Formula, Space group, lab value, Method, Result
wurtzite GaP, P63mc, "GaP (sphalerite, F-43m): hole mass 0.67 m_e", GGA-PBE, hole effective mass (harmonic mean over directions) 0.244 m₀
cubic SrTiO3, -, band gap 3.2 eV (298 K), GLLB-SC, calculated bandgap 3.95 eV